{"compound": "Sr2SnS4(100) slab", "space_group": "Ama2", "system": "terminated by a half layer of Sr over S", "method": "r2SCAN+rVV10", "E − E_VBM of occupied surface states [eV]": 0.31, "mean in-plane tensile surface stress [N/m]": 0.0}